First-principles data

With r2SCAN, we obtain for Li2Ag3PuO6 (space group C2/m) a highest phonon frequency of 684 cm-1, a highest longitudinal phonon frequency at gamma of 678 cm-1, a mean phonon frequency of 295 cm-1, a Debye temperature of the mean phonon frequency of 566 K, a widest phonon gap of 23 cm-1 and a zero point energy of 54.8 meV/atom.

With r²SCAN+U, we obtain for CuMgCoF6 (space group C2/c) a highest phonon frequency of 580 cm-1, a highest longitudinal phonon frequency at gamma of 580 cm-1, a mean phonon frequency of 286 cm-1, a Debye temperature of the mean phonon frequency of 549 K, a widest phonon gap of 0 cm-1 and a zero point energy of 53.2 meV/atom.

Calculations on NiLiRb₅Si₂O₈ (space group C2/c) with r²SCAN+U yield a highest phonon frequency of 984 cm-1, a highest longitudinal phonon frequency at gamma of 984 cm-1, a mean phonon frequency of 344 cm-1, a Debye temperature of the mean phonon frequency of 659 K, a widest phonon gap of 144 cm-1 and a zero point energy of 63.9 meV/atom.

With r2SCAN, we obtain for VCdO₃Cl (space group Pnma) a highest phonon frequency of 1055 cm-1, a highest longitudinal phonon frequency at gamma of 1055 cm-1, a mean phonon frequency of 327 cm-1, a Debye temperature of the mean phonon frequency of 627 K, a widest phonon gap of 70 cm-1 and a zero point energy of 60.8 meV/atom.

With r2SCAN, we obtain for Mg2ZnRuO6 (space group R3) (remark: may be too low, without LO-TO splitting) a highest phonon frequency of 707 cm-1.

Calculations on Pd₃TlO₄ (space group Fm-3m) with r2SCAN yield a highest phonon frequency of 626 cm-1, a highest longitudinal phonon frequency at gamma of 626 cm-1, a mean phonon frequency of 337 cm-1, a Debye temperature of the mean phonon frequency of 646 K, a widest phonon gap of 72 cm-1 and a zero point energy of 62.6 meV/atom.

Calculations on Ca₂P₂O₇·2H₂O (space group P-1) with r2SCAN yield a highest phonon frequency of 3495 cm-1, a mean phonon frequency of 758 cm-1, a Debye temperature of the mean phonon frequency of 1454 K, a widest phonon gap of 1595 cm-1, a zero point energy of 140.9 meV/atom and an isochoric specific heat at 298 K of 0.850 J/(g K).

With r²SCAN+U, we obtain for Mn₈AgLa₇O₂₄ (space group Pm-3m) (remark: has imaginary modes; may be too low, without LO-TO splitting) a highest phonon frequency of 620 cm-1.

With r2SCAN, we obtain for Ag3AuS2 (space group I4132) a highest phonon frequency of 318 cm-1, a highest longitudinal phonon frequency at gamma of 309 cm-1, a mean phonon frequency of 121 cm-1, a Debye temperature of the mean phonon frequency of 231 K, a widest phonon gap of 52 cm-1 and a zero point energy of 22.4 meV/atom.

With r²SCAN+rVV10, we obtain for BaLaAuS3 (space group Cmcm) a highest phonon frequency of 281 cm-1 and a highest longitudinal phonon frequency at gamma of 280 cm-1.

With r²SCAN+rVV10, we obtain for Ba3InS4Cl (space group I4/mcm) a highest phonon frequency of 379 cm-1, a highest longitudinal phonon frequency at gamma of 379 cm-1, a mean phonon frequency of 148 cm-1, a Debye temperature of the mean phonon frequency of 283 K, a widest phonon gap of 119 cm-1 and a zero point energy of 27.4 meV/atom.

With r2SCAN, we obtain for Sn₂La (space group Cmmm) a highest phonon frequency of 158 cm-1, a mean phonon frequency of 95 cm-1, a Debye temperature of the mean phonon frequency of 183 K, a widest phonon gap of 0 cm-1, a zero point energy of 17.7 meV/atom and an isochoric specific heat at 298 K of 0.195 J/(g K).

Calculations on GaAuSe₂ (space group P4₂/m) with r²SCAN+rVV10 yield a highest phonon frequency of 285 cm-1, a mean phonon frequency of 140 cm-1, a Debye temperature of the mean phonon frequency of 268 K, a widest phonon gap of 7 cm-1, a zero point energy of 26.0 meV/atom and an isochoric specific heat at 298 K of 0.223 J/(g K).

With r²SCAN+rVV10, we obtain for AgAlP2S6 (space group C2) a highest phonon frequency of 592 cm-1, a highest longitudinal phonon frequency at gamma of 584 cm-1, a mean phonon frequency of 265 cm-1, a Debye temperature of the mean phonon frequency of 508 K, a widest phonon gap of 88 cm-1 and a zero point energy of 49.3 meV/atom.

With r²SCAN+rVV10, we obtain for ZnRbCsBr₄ (space group P2₁/m) a highest phonon frequency of 244 cm-1, a highest longitudinal phonon frequency at gamma of 244 cm-1, a mean phonon frequency of 91 cm-1, a Debye temperature of the mean phonon frequency of 174 K, a widest phonon gap of 58 cm-1 and a zero point energy of 16.9 meV/atom.

Calculations on SrGeF (space group R-3m) with r2SCAN yield a highest phonon frequency of 348 cm-1, a highest longitudinal phonon frequency at gamma of 347 cm-1, a mean phonon frequency of 173 cm-1, a Debye temperature of the mean phonon frequency of 332 K, a widest phonon gap of 0 cm-1 and a zero point energy of 32.2 meV/atom.

In experiments on Si (diamond type, Fd-3m), the Debye temperature is 625 K. Calculations on open-framework Si (Si24) with r2SCAN yield a highest phonon frequency of 536 cm-1, a mean phonon frequency of 330 cm-1, a Debye temperature of the mean phonon frequency of 632 K, a widest phonon gap of 0 cm-1, a zero point energy of 61.3 meV/atom and an isochoric specific heat at 298 K of 0.707 J/(g K).

With r2SCAN, we obtain for Cr₂AuSe₄ (space group Fd-3m) a highest phonon frequency of 269 cm-1, a mean phonon frequency of 158 cm-1, a Debye temperature of the mean phonon frequency of 303 K, a widest phonon gap of 0 cm-1, a zero point energy of 29.3 meV/atom and an isochoric specific heat at 298 K of 0.268 J/(g K).

Calculations on ZnCuAgGeTe₄ (space group I-4) with r²SCAN+rVV10 (remark: may be too low, without LO-TO splitting) yield a highest phonon frequency of 228 cm-1.

With r²SCAN+U, we obtain for Mn2(PO4)F (space group C2/c) a highest phonon frequency of 1129 cm-1, a highest longitudinal phonon frequency at gamma of 1126 cm-1, a mean phonon frequency of 410 cm-1, a Debye temperature of the mean phonon frequency of 786 K, a widest phonon gap of 336 cm-1 and a zero point energy of 76.2 meV/atom.

With r2SCAN, we obtain for MgFe6Ge6 (space group P6/mmm) a highest phonon frequency of 316 cm-1, a mean phonon frequency of 189 cm-1, a Debye temperature of the mean phonon frequency of 363 K, a widest phonon gap of 0 cm-1, a zero point energy of 35.2 meV/atom and an isochoric specific heat at 298 K of 0.378 J/(g K).

Calculations on TaCu₃TeSe₃ (space group R3m) with r2SCAN yield a highest phonon frequency of 282 cm-1, a highest longitudinal phonon frequency at gamma of 282 cm-1, a mean phonon frequency of 146 cm-1, a Debye temperature of the mean phonon frequency of 279 K, a widest phonon gap of 40 cm-1 and a zero point energy of 27.1 meV/atom.

Calculations on CsNi(CN)2Br (space group I4/mmm) with r2SCAN yield a highest phonon frequency of 2218 cm-1, a mean phonon frequency of 420 cm-1, a Debye temperature of the mean phonon frequency of 805 K, a widest phonon gap of 1609 cm-1, a zero point energy of 78.1 meV/atom and an isochoric specific heat at 298 K of 0.424 J/(g K).

With r²SCAN+rVV10, we obtain for Bi₂ZnBa₂ (space group Ibam) a highest phonon frequency of 161 cm-1, a mean phonon frequency of 83 cm-1, a Debye temperature of the mean phonon frequency of 159 K, a widest phonon gap of 14 cm-1, a zero point energy of 15.5 meV/atom and an isochoric specific heat at 298 K of 0.162 J/(g K).

Calculations on vlodavetsite (Ca₂Al(SO₄)₂ClF₂·4H₂O) with r2SCAN yield a highest phonon frequency of 3554 cm-1, a highest longitudinal phonon frequency at gamma of 3552 cm-1, a mean phonon frequency of 799 cm-1, a Debye temperature of the mean phonon frequency of 1532 K, a widest phonon gap of 1782 cm-1 and a zero point energy of 148.5 meV/atom.

With r2SCAN, we obtain for GaTi₄C₂ (space group Cmcm) a highest phonon frequency of 631 cm-1, a mean phonon frequency of 336 cm-1, a Debye temperature of the mean phonon frequency of 645 K, a widest phonon gap of 120 cm-1, a zero point energy of 62.5 meV/atom and an isochoric specific heat at 298 K of 0.484 J/(g K).

With r²SCAN+rVV10, we obtain for SnSe (space group I4/m) a highest phonon frequency of 216 cm-1 and a highest longitudinal phonon frequency at gamma of 210 cm-1.

Calculations on NpBr₃ (space group P6₃/m) with r²SCAN+rVV10 yield a highest phonon frequency of 166 cm-1, a mean phonon frequency of 106 cm-1, a Debye temperature of the mean phonon frequency of 204 K, a widest phonon gap of 0 cm-1, a zero point energy of 19.8 meV/atom and an isochoric specific heat at 298 K of 0.204 J/(g K).

Calculations on WGd₆O₁₂ (space group R-3) with r2SCAN yield a highest phonon frequency of 786 cm-1, a mean phonon frequency of 311 cm-1, a Debye temperature of the mean phonon frequency of 597 K, a widest phonon gap of 111 cm-1, a zero point energy of 57.9 meV/atom and an isochoric specific heat at 298 K of 0.290 J/(g K).

Calculations on ordered Hg₀.₅Cd₀.₅Se (space group Cm) with r²SCAN+rVV10 (remark: may be too low, without LO-TO splitting) yield a highest phonon frequency of 194 cm-1.

With r2SCAN, we obtain for Ca9In3O2 (space group C2/m) a highest phonon frequency of 389 cm-1, a mean phonon frequency of 162 cm-1, a Debye temperature of the mean phonon frequency of 311 K, a widest phonon gap of 43 cm-1, a zero point energy of 30.2 meV/atom and an isochoric specific heat at 298 K of 0.445 J/(g K).

With r²SCAN+U, we obtain for MoHf₂O₆ (space group P-1) a highest phonon frequency of 784 cm-1, a mean phonon frequency of 375 cm-1, a Debye temperature of the mean phonon frequency of 719 K, a widest phonon gap of 0 cm-1, a zero point energy of 69.7 meV/atom and an isochoric specific heat at 298 K of 0.306 J/(g K).